Computed values

| formula | symmetry | case | functional | remark | result |
|---|---|---|---|---|---|
| ordered CoSbTe₀.₇₅S₀.₂₅ | P1, no. 1 | - | PBEsol | doubtful: the average over energy may be far from the value at the Fermi level itself, and can even change the other way | density of electronic states g(E) within roughly 0.4 eV on either side of the Fermi level 0.364 states/eV per atom |
| Nb₁₃PtB₁₄ | C2, no. 5 | - | r2SCAN | - | density of electronic states g(E) within roughly 0.4 eV on either side of the Fermi level 0.297 states/eV per atom |
| YbCoIn₅ | P4/mmm, no. 123 | - | r²SCAN+rVV10 | doubtful: the average over energy may be far from the value at the Fermi level itself, and can even change the other way | density of electronic states g(E) within roughly 0.4 eV on either side of the Fermi level 1.388 states/eV per atom |
| MnFeCoNi | I4̄m2, no. 119 | neutral interstitial C, cell size N_atoms = 32 | r2SCAN | - | density of electronic states g(E) within roughly 0.4 eV on either side of the Fermi level 0.969 states/eV per atom; electron spin polarization in an energy window around EF -30.49 %; total spin moment per cell 62.37 Bohr magnetons; largest on-site spin moment 3.243 Bohr magnetons |
| Hf₆BGe₂ | P31m, no. 157 | - | HSE06 | - | density of electronic states g(E) within roughly 0.4 eV on either side of the Fermi level 0.413 states/eV per atom |
| V2WTa2C5 | R3m | - | HISS | - | density of electronic states g(E) within roughly 0.4 eV on either side of the Fermi level 0.352 states/eV per atom |
| Y2Sc6O | Fm-3m | N substituting for O, 1 in 4 | HSE06 | - | density of electronic states g(E) within roughly 0.4 eV on either side of the Fermi level 1.201 states/eV per atom |
| Pd₅BiAs | P4/mmm, no. 123 | neutral As-on-Bi antisite defect, cell size N_atoms = 28 | LDA | - | density of electronic states g(E) within roughly 0.4 eV on either side of the Fermi level 0.523 states/eV per atom |
| Ti2SnS2SeTe3 | P1 | - | SCAN | - | density of electronic states g(E) within roughly 0.4 eV on either side of the Fermi level 0.415 states/eV per atom |
| Pt₂Ge | P31m, no. 157 | Au on the Pt site (11-fold site), sublattice concentration 1/18 | BLYP | - | density of electronic states g(E) within roughly 0.4 eV on either side of the Fermi level 0.183 states/eV per atom |
| La6Zn17GaIn6 | C2 | - | LDA | - | density of electronic states g(E) within roughly 0.4 eV on either side of the Fermi level 0.429 states/eV per atom |
| CaRh₆As₄ | P6̄m2, no. 187 | - | rev-vdW-DF2 | - | density of electronic states g(E) within roughly 0.4 eV on either side of the Fermi level 0.489 states/eV per atom |